DFT results

1. LiNb10O18 (space group P21/c): r2SCAN elastic constant (C44) 110 GPa, elastic constant (C55) 94.0 GPa, elastic constant (C66) 114 GPa, elastic constant (C15) -1.8 GPa, elastic constant (C25) -2.0 GPa, elastic constant (C35) 5.5 GPa
2. cubic ScCoGa3 (space group Pm-3m, No. 221): r2SCAN electrons per atom (filled shells, Sc 3d) 2.1, band centre from the Fermi level (filled shells, Sc 3d) -2.49 eV, electrons per atom (filled shells, Co 3d) 7.9, band centre from the Fermi level (filled shells, Co 3d) -1.92 eV, electrons per atom (filled shells, Ga 4s) 1.1, band centre from the Fermi level (filled shells, Ga 4s) -7.05 eV
3. monoclinic Ba4AgSn (space group C2/c, No. 15): r2SCAN resistivity times mean free path along worst axis 160 ×10⁻¹⁶ Ω m²
4. monoclinic CsCeVS4 (space group P21/m, No. 11): HSE06 calculated least direct gap 1.77 eV